Within r2SCAN+SOC, Sn3PbS3Se [#47] (remark: doubtful: so small a gap may close between the k-points) is found to have a calculated band gap of 0.03 eV.